DFT results

SnZnO2 [Cmc21] by MACE-MPA-0 (machine-learned potential) (remark: doubtful: it includes the strain energy of another functional's geometry) → formation energy -1.3 eV/atom
TiNbO$_{4}$ [Cmmm] by r²SCAN (remark: doubtful: it includes the strain energy of another functional's geometry) → formation energy -3.1 eV/atom
CaHfNi10 [P6/mmm] by PBEsol → formation energy -0.2 eV/atom
KAlTe$_{2}$ [Amm2] by PBE+D3(BJ) → formation energy -0.5 eV/atom
TaWO4 [Cmmm] by PBE (remark: doubtful: it includes the strain energy of another functional's geometry) → formation energy -2.2 eV/atom
Sn$_{3}$SiSe$_{8}$ [P-3m1] by revPBE+D3(BJ) (remark: doubtful: it includes the strain energy of another functional's geometry) → formation energy -0.3 eV/atom
HgZnSe$_{2}$ [P3m1] by PBEsol → formation energy -0.4 eV/atom
Fe$_{3}$PtPdNi [Amm2] by SevenNet-0 (machine-learned potential) → formation energy 0.0 eV/atom
InBPSb [Pmm2] by WC (remark: doubtful: it includes the strain energy of another functional's geometry) → formation energy 0.2 eV/atom
Cs$_{3}$NbO$_{8}$ [I-42m] by PBEsol → formation energy -1.5 eV/atom
Na2SnMoO6 [R-3] by PBE (remark: doubtful: it includes the strain energy of another functional's geometry) → formation energy -1.8 eV/atom
Al$_{5}$Ga$_{3}$ [C2/m] by PBEsol → formation energy 0.0 eV/atom